First-principles data

In3Ga2AlN6 in P3m1, Cd substituting for In (site 3 of 3), 1 in 9 by LDA (remark: doubtful: it includes the strain energy of another functional's geometry) -> energy of substitution 2.2 eV
ordered Ga0.5In0.5As0.75Sb0.25 in Pmm2 by PET-OMAD-S (machine-learned potential) -> Voigt–Reuss–Hill shear modulus 26.35 GPa, VRH Young's modulus 67.91 GPa, largest normal-mode wavenumber at the simulation cell's Brillouin-zone center 240.2 1/cm, polycrystalline Poisson's ratio ν (Hill average) 0.289, Vickers hardness HV from an empirical formula 3.978 GPa, vL (polycrystal) 4.002 km s⁻¹